Computed values

At the rev-vdW-DF2 level, *SiClN(C(CH3)(NCH3))(CH3) → *Me-amd + *SiCl on CoSi2(111) (Si-term.) (Me-amd: N,N'-dimethylacetamidinate) shows a stretched N-Si bond length in the TS geometry (bond breaking) of 2.83 angstrom, a ν‡ (magnitude of the imaginary frequency, fixed slab) of 8 cm-1, a net Bader charge of the adsorbate at the transition state of -0.57 e and a ZPE(TS) − ZPE(reactant state) of -0.03 eV.
At the rev-vdW-DF2 level, the SiF2N(CH3)2* ⟶ N(CH3)2* + SiF2* dissociation on the mixed Ru/Si-terminated (110) facet of RuSi (CsCl type) shows a stretched N-Si bond length in the TS geometry (bond breaking) of 2.71 angstrom, a ν‡ (magnitude of the imaginary frequency, fixed slab) of 188 cm-1, a net Bader charge of the adsorbate at the transition state of -0.45 e and a ZPE(TS) − ZPE(reactant state) of -0.08 eV.
According to rev-vdW-DF2, the decomposition of surface-bound SiFN(CH3)2 to surface-bound N(CH3)2 and SiF on silicon-terminated C54-TiSi2(111) has a stretched N-Si bond length in the TS geometry (bond breaking) of 2.14 angstrom, a ν‡ (magnitude of the imaginary frequency, fixed slab) of 51 cm-1, a net Bader charge of the adsorbate at the transition state of -0.75 e and a ZPE(TS) − ZPE(reactant state) of -0.03 eV.